diamond cubic elemental silicon, substitutional S (S<sub>Si</sub>), charge +1, spin 1/2, about C3v symmetry, nucleus: S with 4 Si at 2.42 to 2.46 Å, part of the defect, 2.45 Å from the atom with the most spin
functional: PBEsol on HSE06 geometries
remark: the isotropic part lacks core polarization
isotropic hyperfine parameter a for ³³S: 262 MHz
anisotropic ³³S hyperfine parameter b (A∥ = a + 2b): 0.12 MHz